Mo1 S2, two-dimensional crystal by MS2 -> E_vac − E_CBM 4.30 eV
Ge3SiO8 (P2), +0.5% biaxial strain in the (001) plane by GLLB-SC -> directional harmonic mean hole mass ⟨1/mh*⟩⁻¹ 1.055 m_e
La1 Tb1 Te6, two-dimensional crystal, +1.6% equibiaxial in-plane strain by r²SCAN (remark: doubtful) -> work function φ 5.19 eV
Cu1 O2 Sn1 (P4/nmm, #129) by LDA -> volume 13.8 Å³ per atom